{"formula": "V_O + Se near the interface of a-SiO2 on a-InGaZnO4", "case": "1.3 Å from interface 1 on the amorphous InGaZnO4 side", "xc": "HISS", "remark": "one site in one model; a lower structure may be missing; the passivant doesn't stay bonded at the defect; includes a wider rearrangement of the stack; an unsure charge correction; not checked against measurements", "passivation reaction energy (negative if exothermic) exchanging atoms with trigonal Se (Fermi level at mid-gap of amorphous InGaZnO4) [eV]": -0.54, "passivation reaction energy using H2Se as the source and giving off H2 (negative for exothermic), with E_F at mid-gap of amorphous InGaZnO4 [eV]": -0.52}